## a-In-Ga-O (cation ratio In:Ga = 3:1), In atom (bonded to 6 O; 3.94 Å from the defect) at an O vacancy (charge +2; the missing O was bonded to 3 In and 1 Ga; nearest metals In at 2.1 Å, In at 2.2 Å, In at 2.6 Å, Ga at 2.6 Å and In at 3.6 Å)
r2SCAN results
remark: not checked against measurements; a learned potential made the glass; without the cell's charged background, about 0.2 eV higher per unit of positive charge; with the core hole its sign may differ
initial-state In 1s binding-energy shift (relative to its element's mean in the defect-free film): 0.34 eV
initial-state In 1s binding-energy shift (relative to the same atom without the defect): 0.29 eV

## amorphous In-Ga-Zn oxide (In:Ga:Zn = 3:2:1), In atom (bonded to 6 O; to 5 O without the defect; 2.72 Å from the defect) at an O vacancy holding two H (charge +2; as one H on metal and a hydroxyl; the missing O was bonded to 2 In and 1 Ga; nearest metals In at 2.0 Å, In at 2.1 Å, Ga at 2.8 Å, Ga at 3.0 Å and Ga at 3.4 Å)
r2SCAN results
remark: not checked against measurements; a learned potential made the glass; without the cell's charged background, about 0.2 eV higher per unit of positive charge; with the core hole its sign may differ
initial-state In 1s binding-energy shift (relative to its element's mean in the defect-free film): 0.14 eV
initial-state In 1s binding-energy shift (relative to the same atom without the defect): 0.15 eV

## amorphous In2O3, In atom (bonded to 5 O; 2.95 Å from the defect) at an O vacancy holding one H (charge +1; as H on metal; the missing O was bonded to 4 In; nearest metals In at 2.0 Å, In at 2.1 Å, In at 2.2 Å, In at 2.9 Å and In at 3.5 Å)
r2SCAN results
remark: not checked against measurements; a learned potential made the glass; without the cell's charged background, about 0.2 eV higher per unit of positive charge; with the core hole its sign may differ
initial-state In 1s binding-energy shift (relative to its element's mean in the defect-free film): 0.40 eV
initial-state In 1s binding-energy shift (relative to the same atom without the defect): 0.09 eV